SbNO in I212121, -1.5% uniaxial strain along [001] by PBEsol -> computed band gap 1.1 eV